First-principles data

With HSE, we obtain for cubic Sn3Pb5 in P-43m a density of states N(E) averaged over approximately EF ± 0.4 eV of 0.151 states/eV per atom, a G_VRH of 16.59 GPa, an aggregate Young's modulus Y (VRH) of 42.68 GPa, a highest Γ-point phonon frequency of the simulation cell of 145.6 cm^-1, a ΔH_mix from the Fd-3m end members Sn and Pb of 32.89 meV atom⁻¹ and a Hill-averaged Poisson ratio of 0.286.